Computed values

| compound | space group | system | theory | remark | atomic volume [Å³ per atom] |
|---|---|---|---|---|---|
| BrCl | Cmcm, No. 63 | -1% biaxial strain parallel to (100) | rVV10 | doubtful: it relaxed to a cell whose proportions differ from the given one's by over 8% | 28 |